First-principles data

Crystal & Theory & Nearest-neighbor distance from adsorbate Ru to surface Ru [Å] & Closest C(ads)–Ru(surf) contact [Å] & Closest H(ads)–Ru(surf) contact [Å] & C–H bond length in the adsorbate [Å] & d_max(C-C) within the adsorbate [Å] & Longest Ru–C bond in the adsorbed species [Å] \\
\hline
Ru(CH₂CHCHCH)/Ru(0001) adsorption system & rev-vdW-DF2 & 2.32 & 2.04 & 1.93 & 1.17 & 1.47 & 2.22 \\